Computed values

When Tl2MnCl2F2 (I4/mmm) is calculated with r2SCAN+U+rVV10, the Cl-site Vzz is 4.07 ×10²¹ V/m², the ηQ(Cl) is 0.00, the magnitude of CQ(Cl) is 8.04 MHz, the position of the highest-frequency peak in the chlorine NQR spectrum is 4.02 MHz, the F-site Vzz is 6.62 ×10²¹ V/m² and the ηQ(F) is 0.12.
We ran DFT-r2SCAN on intermetallic ScHfFeNi (P4mm) and found that its mean atomic volume is 15.6 A^3/atom.